DFT results

Calculations on tetragonal YZrSn in P4/nmm, #129 with SevenNet-0 (machine-learned potential) yield an elastic constant C44 of 25.29 GPa, a Poisson's ratio (Hill average) of 0.392, a longitudinal speed of sound in a polycrystal of 3.949 km/s, a transverse speed of sound in a polycrystal of 1.662 km/s and an elastic Debye temperature of 187.7 K. With GGA-PBEsol, we obtain for Hg4SSe3 in P-4m2 an elastic constant C44 of 21.87 GPa, a Poisson's ratio (Hill average) of 0.376, a longitudinal speed of sound in a polycrystal of 3.024 km/s, a transverse speed of sound in a polycrystal of 1.347 km/s and an elastic Debye temperature of 149.1 K. With EAM (force field), we obtain for hexagonal MgZr<sub>3</sub> in P-6m2, #187 an elastic constant C44 of 30.82 GPa, a Poisson's ratio (Hill average) of 0.345, a longitudinal speed of sound in a polycrystal of 4.970 km/s, a transverse speed of sound in a polycrystal of 2.416 km/s and an elastic Debye temperature of 285.7 K. Calculations on cubic CaYCuAg in F-43m, #216 with GGA-PBEsol yield an elastic constant C44 of 31.90 GPa, a Drude plasma energy (mean over directions) of 5.381 eV, a resistivity times mean free path, ρλ (mean over directions) of 9.733 10⁻¹⁶ Ω m², a Poisson's ratio (Hill average) of 0.304, a longitudinal speed of sound in a polycrystal of 4.138 km/s and a transverse speed of sound in a polycrystal of 2.196 km/s. Calculations on CaMgAu2Al in I-4m2 with MACE-MPA-0 (machine-learned potential) yield an elastic constant C44 of 20.04 GPa and a Poisson's ratio (Hill average) of 0.374. With GGA-PBEsol, we obtain for tetragonal MgAg<sub>2</sub>SnSe<sub>4</sub> in I-42m, #121 an elastic constant C44 of 18.60 GPa, a Poisson's ratio (Hill average) of 0.386, a longitudinal speed of sound in a polycrystal of 3.619 km/s, a transverse speed of sound in a polycrystal of 1.559 km/s and an elastic Debye temperature of 175.4 K. Calculations on cubic Au<sub>3</sub>NbTe<sub>4</sub> in P-43m, #215 with GGA-PBEsol yield an elastic constant C44 of 15.83 GPa, a Poisson's ratio (Hill average) of 0.261, a longitudinal speed of sound in a polycrystal of 2.562 km/s, a transverse speed of sound in a polycrystal of 1.456 km/s and an elastic Debye temperature of 155.6 K. With PET-OMat-S (machine-learned potential), we obtain for In2Ga3As3P2 in R3m an elastic constant C44 of 30.46 GPa, a Poisson's ratio (Hill average) of 0.256, a Vickers hardness (empirical estimate) of 5.087 GPa, a longitudinal speed of sound in a polycrystal of 4.609 km/s, a transverse speed of sound in a polycrystal of 2.638 km/s and an elastic Debye temperature of 298.9 K.